Simulation summary

[HISS] Cs2GeCl5Br (space group I4mm), (100) surface, 14.7 Å film: electron affinity = 4.24 eV
[DFT (r2SCAN)] Cs2Cu2SSe (space group No. 38), (010) face, slab thickness = 10.7 Å: electron affinity = 0.90 eV